Computed values

With rigid-ion Morse (force field), we obtain for Ba2ZrTiO6 (Fm-3m) an energy relative to the P4/mmm structure of -7.04 meV/atom.
With MACE-MPA-0 (machine-learned potential), we obtain for tetragonal Sr$_2$ZrTiO$_6$ (P4mm) an energy relative to the P4/mmm structure of -1.64 meV/atom.
Calculations on rhombohedral PZT 50/50 (R3m) with revPBE (remark: doubtful: it includes the strain energy of another functional's geometry) yield an energy relative to the P4/mmm structure of -30.20 meV/atom.